DFT results

DFT (r2SCAN) gives the (10-14)[1-210] symmetric tilt grain boundary in AlB2-type TiB2 a shortest B-B distance of 1.72 Å, a shortest B-Ti distance of 2.22 Å and a shortest Ti-Ti distance of 2.69 Å.